First-principles data

r²SCAN run on C dangling bond (backed by three Si, a C adatom over a second-layer C) with N in place of the C near the interface of SiO2 on the polar faces of 4H-SiC, 0.4 Å into the amorphous SiO₂ from interface 1, the Si face (0001) of 4H-SiC against SiO₂ (remark: one site in one model; the same calculation in HSE06 missed its lab check) finished: thermodynamic charge-state transition energy (+2/+1) measured from the valence band top of 4H-SiC = 0.19 eV